Simulation summary

According to DFT (PBE), Ga on the Sn site (site 3 of 3) in ordered Sn₀.₂₅Si₀.₇₅ (space group No. 146) (1 out of 6) has a lattice constant a of 6.947 Å, a lattice constant c of 20.05 Å, a mean distance from the doped site to its 4 nearest neighbours of 2.501 Å and a change in volume per atom of -1.974 %.
According to PBE+D3(BJ), NbW3S4Se4 (space group Pm) has a lattice constant a of 5.625 Å, a lattice constant b of 3.255 Å and a lattice constant c of 12.39 Å.
According to DFT-LDA, Bi on the Hf site (site 2 of 2) in ordered Hf₀.₇₅Zr₀.₂₅N (space group No. 44) (16.7% Bi-doped) has a lattice constant a of 3.163 Å, a lattice constant b of 10.92 Å, a lattice constant c of 5.476 Å, a mean distance from the doped site to its 6 nearest neighbours of 2.429 Å and a change in volume per atom of 5.074 %.
According to DFT (PBEsol), S on the N site (site 1 of 2) in β-N₄Si₃ (1 out of 24) has a lattice constant a of 7.694 Å, a lattice constant c of 2.941 Å, a mean distance from the doped site to its 3 nearest neighbours of 2.151 Å and a change in volume per atom of 2.881 %.
According to DFT (PBEsol), zinc-blende CdS (space group F-43m) has a lattice constant a of 5.837 Å. As measured, it has a = 5.83 Å (zincblende, 300 K).
According to PBE+D3(BJ), In substituting for W in NbWSe2Te2 (space group P-6m2) (1 in 4) has a lattice constant a of 3.475 Å, a lattice constant c of 13.10 Å, a mean distance from the doped site to its 6 nearest neighbours of 2.922 Å and a change in volume per atom of 2.174 %.
According to DFT (PBEsol), B on the Zn site in kesterite-type Cu₂GeSe₄Zn (1 out of 4) has a lattice constant a of 5.549 Å, a lattice constant c of 10.96 Å, a mean distance from the doped site to its 4 nearest neighbours of 2.118 Å and a change in volume per atom of -1.964 %.
At the DFT (PBE) level, a two-dimensional structure of Te₂W shows a lattice constant a of 3.557 Å and a height between the outermost atoms of 3.631 Å.
At the DFT (PBE) level, Ag substituting for Cu in chalcopyrite CuInS2 (space group I-42d) (1 in 8) shows a lattice constant a of 5.616 Å, a lattice constant c of 11.29 Å, a mean distance from the doped site to its 4 nearest neighbours of 2.532 Å and a change in volume per atom of 1.722 %.
According to DFT (PBEsol), a two-dimensional structure of GaSb₃Se₂Te₄ has a lattice constant a of 4.096 Å, a lattice constant b of 7.132 Å, a mean distance to the nearest neighbour of 2.834 Å, a height between the outermost atoms of 6.858 Å and a mean distance from Ga to its 6 nearest neighbours of 2.783 Å.
According to DFT-LDA, Pd on the Ni site in NiSi₂Ti (space group No. 123) (25% Pd-doped) has a lattice constant a of 3.806 Å, a lattice constant c of 3.466 Å, a mean distance from the doped site to its 12 nearest neighbours of 2.670 Å and a change in volume per atom of 3.085 %.
According to DFT (PBE), Fe₂Ge₂La (space group No. 139) has a lattice constant a of 4.143 Å, a lattice constant c of 10.18 Å, a density of 7.527 g/cm³, a mean distance to the nearest neighbour of 2.535 Å and a shortest distance between two atoms of 2.354 Å. Experiment gives it a = 4.11, c = 10.581 Å (CeAl2Ga2 type).
According to DFT (PBEsol), Al₄Ga₃InN₈ (space group No. 6) has a lattice constant a of 5.526 Å, a lattice constant b of 3.186 Å and a lattice constant c of 10.34 Å.
At the DFT (PBE) level, Cu₂FN (space group No. 115) shows a lattice constant a of 2.941 Å and a lattice constant c of 5.602 Å.
According to DFT (PBEsol), CuOSY (space group No. 160) has a lattice constant a of 3.814 Å, a lattice constant c of 15.02 Å, a density of 5.277 g/cm³, a mean distance to the nearest neighbour of 2.207 Å and a shortest distance between two atoms of 2.204 Å.
At the DFT (PBE) level, Se substituting for I in Na3Cl2I (space group P-3m1) (1 in 4) shows a lattice constant a of 4.138 Å, a lattice constant c of 10.49 Å, a mean distance from the doped site to its 6 nearest neighbours of 3.043 Å and a change in volume per atom of -2.877 %.
At the DFT-LDA level, Ge on the Al site in AlO₃Sc (space group No. 161) (1 out of 8) shows a lattice constant a of 5.063 Å, a lattice constant c of 13.14 Å, a mean distance from the doped site to its 6 nearest neighbours of 2.024 Å and a change in volume per atom of 2.380 %.
At the DFT (PBE) level, Nb substituting for Mo in NiMoP2 (space group P63/mmc) (1 in 8) shows a lattice constant a of 3.355 Å, a lattice constant c of 11.20 Å, a mean distance from the doped site to its 8 nearest neighbours of 2.578 Å and a change in volume per atom of 0.571 %.
At the r2SCAN+D3(BJ) level, Zr on the Hf site in HfNbS₆Sn (space group No. 156) (1 out of 4) shows a lattice constant a of 3.562 Å, a lattice constant c of 17.65 Å, a mean distance from the doped site to its 6 nearest neighbours of 2.543 Å and a change in volume per atom of 0.068 %.
According to DFT (PBE), B on the Si site (site 6 of 6) in CSi₃ (space group No. 156) (1 out of 24) has a lattice constant a of 3.377 Å, a lattice constant c of 11.62 Å, a mean distance from the doped site to its 4 nearest neighbours of 1.974 Å and a change in volume per atom of -3.716 %.
According to DFT (PBE), Sn on the Ga site in zincblende GaSb (6.25% Sn-doped) has a lattice constant a of 6.261 Å, a mean distance from the doped site to its 4 nearest neighbours of 2.878 Å and a change in volume per atom of 2.223 %.
According to rev-vdW-DF2, As on the Te site (next to 3 W) in ordered W₀.₅Mo₀.₅Te₂ (space group No. 187) (1 out of 16) has a lattice constant a of 3.533 Å, a lattice constant c of 13.81 Å, a mean distance from the doped site to its 3 nearest neighbours of 2.545 Å and a change in volume per atom of -2.127 %.
According to DFT (PBEsol), Bi on the Ge site (site 2 of 5) in ordered Ge₂.₅Si₀.₅N₄ (space group No. 6) (1 out of 10) has a lattice constant a of 8.116 Å, a lattice constant b of 3.105 Å, a lattice constant c of 7.959 Å, a mean distance from the doped site to its 4 nearest neighbours of 2.140 Å and a change in volume per atom of 3.505 %.
According to DFT-LDA, Cl on the Se site (site 1 of 3) in a sheet of HfSSe (1 out of 9) has a lattice constant a of 3.602 Å, a lattice constant b of 18.73 Å, a height between the outermost atoms of 3.250 Å, a mean distance from the doped site to its 3 nearest neighbours of 2.632 Å and a change in area per atom of -1.183 %.